harmonic transition-state theory on RPBE//rev-vdW-DF2 run on splitting of chemisorbed Hf(CH3NCH2) into a hafnium adatom and adsorbed CH3NCH2 on HfN(100) with a mixed hafnium/nitrogen termination (remark: the program warned about an electronic state) finished: lg(k_fwd/s⁻¹) at 200 °C = -3.3, lg(k_fwd/s⁻¹) at 300 °C = -0.5, lg(k_fwd/s⁻¹) at 400 °C = 1.6, 300 °C reverse rate constant per site at unit coverages, log10(k/s⁻¹) = 6.9
HSE06 on r2SCAN+rVV10 geometries run on wurtzite Ga0.75Sc0.25N with Y on 2.08% of the cation sites, stress-free, one quasi-random Ga35Sc12YN48 cell, uniform polarization reversal through the layered hexagonal structure (remark: not checked against measurements) finished: ferroelectric switching barrier = 265.8 meV per formula unit
PBEsol ΔSCF on r2SCAN+rVV10 geometries run on bare GaAs (110) substrate, C atom (in C2H6Ga; bonded to 3 H and Ga; one of 2 alike) of reacted GaMe3 (split into C2H6Ga (on As) and CH3 (on Ga)), surface coverage 0.74 nm⁻² (remark: its lab check passed, but had no case like this; other products may be lower) finished: carbon 1s ionisation energy referred to the adsorbate-free surface's vacuum level after calibration against a single measured line = 288.79 eV
PBEsol on rescaled r2SCAN geometries run on Nb (niobium) (space group No. 229), freestanding 1.15 nm (111) film, number of atomic layers N = 12 (remark: functionals differ widely on its moments) finished: largest atomic moment, m_max = 0.00 Bohr magnetons
rev-vdW-DF2 run on AlBr2I* → AlBrI* + Br* on the Al-terminated Al3Ti(110) surface (remark: this method puts whole depositions too far uphill) finished: reaction energy for separately adsorbed reactants and products = 0.05 eV
r2SCAN meta-GGA run on HfZrO4 (HZO) (space group No. 7), pair made of F incorporated on the O sublattice and a missing O atom, chemically ordered alloy, most stable configuration at every charge state (remark: not checked against measurements) finished: relaxation volume in charge state +1 with the Fermi level at the valence band maximum = -1.4 Å³, trace of the relaxation volume tensor for q = +1, EF at the CBM = 0.6 Å³, sensitivity of the defect formation energy to biaxial tensile strain in the (001) plane, charge state +1, electron chemical potential at the VBM = -6 meV/%, slope of defect formation energy vs. tensile strain, uniaxial stress along [100], charge +1, Fermi level at the valence band edge = -16 meV/%
r2SCAN+rVV10 on rev-vdW-DF2 geometries run on adsorbate-free Co(0001) surface, ordered monolayer of the alcohol C4H10O (R-OH → RO* + ½ H2, R = butyl) (remark: not checked against measurements; a small difference, which magnifies errors) finished: differential reaction energy per molecule from 3.81 to 4.76 molecules/nm² (negative = favorable) = -0.2 eV, differential reaction energy per molecule from 4.76 to 5.44 molecules/nm² (negative = favorable) = -0.9 eV
transition-state theory on HSE06-D3(BJ)//r2SCAN+rVV10 with a ωB97M-V cluster correction run on a-SiO2 (4.1 Si-CH3/nm²), etch step (*O)3Si(CH3) + H2O(g) → (*O)2Si(CH3)(OH) + *OH (H2O breaking the Si-O back bond), Si site with initial Si-O bond lengths of 1.61, 1.64 and 1.66 Å and Si-C of 1.84 Å, cleavage of the 1.66 Å bond, 1.45 nm² surface cell (remark: r2SCAN+rVV10 missed its lab check on barriers; may include the release of crowding strain; one patch of a glass that a learned potential made; one site of one small amorphous model) finished: common logarithm of the rate in s⁻¹ per empty site for crossing the barrier from the gas at 1 Torr and 25 °C = -18.9, common logarithm of the rate in s⁻¹ per empty site for crossing the barrier from the gas at 1 Torr and 250 °C = -9.7, common logarithm of the rate in s⁻¹ per empty site for crossing the barrier from the gas at 1 Torr and 600 °C = -4.7, log base 10 of the per-second reaction rate constant of the adsorbed species at 25 °C = -15.3, log base 10 of the per-second reaction rate constant of the adsorbed species at 250 °C = -3.8, log base 10 of the per-second reaction rate constant of the adsorbed species at 600 °C = 2.3
rev-vdW-DF2 run on single zinc atom substituted into the tungsten lattice 4.4 Å beneath the (110) face finished: height of the zinc atom over the uppermost atoms of the pristine surface = -4.45 Å, deviation of the zinc atom from the regular lattice position = 0.03 Å, minimum Zn–W interatomic distance = 2.75 Å, Zn Bader charge = 0.00 e, maximum displacement of the host atoms = 0.05 Å
HSE06+rVV10 on r2SCAN+rVV10 geometries run on one Ir atom on free-standing monolayer 1H-MoTe2 with one Mo vacancy (remark: the same calculation in r2SCAN+rVV10 missed its lab check) finished: binding energy at the most stable site, relative to the free atom (positive = bound) = 10.08 eV, saddle-point energy for permeation relative to the free atom = -4.81 eV, energy at the global minimum site vs. adatom on the pristine sheet = -6.71 eV, energy change from an adatom on the pristine sheet to the transition state for crossing the sheet = -1.44 eV
r2SCAN-D4//ωB97X-D3(BJ) run on gas-phase dissociative ionization e⁻ + PMe2(SMe) → PMe(SMe) + CH3⁺ + 2 e⁻ (remark: not checked against measurements) finished: thermodynamic energy threshold E_thr at 0 K = 12.74 eV
RPBE//r2SCAN+rVV10 run on I-adsorbed Pt(111) (θ = 7.5 I/nm², initially adsorbate-free surface), reaction HI(g) → I(surface) + 1/2 H2(g), 0.80 nm² surface cell (remark: r2SCAN+rVV10 missed its lab check; a rebuilt layer, which a real surface needn't reach; r2SCAN+rVV10's magnetism here may be an artefact) finished: mean ΔE_rxn from zero up to this coverage = -0.61 eV